Simulation summary

- gaseous Ti(MeCp)H2, name: dihydrido(methylcyclopentadienyl)titanium: ωB97M-V//ωB97X-D3(BJ) (remark: not checked against measurements) electron affinity E(optimized neutral) − E(optimized anion) 0.95 eV